Calculated properties

| crystal | symmetry | method | density [g cm⁻³] | energy relative to the most stable decomposition products [meV/atom] | energy of cohesion [eV/atom] |
|---|---|---|---|---|---|
| CsKV$_2$Cl$_6$ (cesium potassium vanadium chloride) | Pmmn | r2SCAN+rVV10 | 3.20 | 1 | 3.99 |
| CoTeBr | C2/m | r2SCAN+rVV10 | 6.36 | 102 | 3.30 |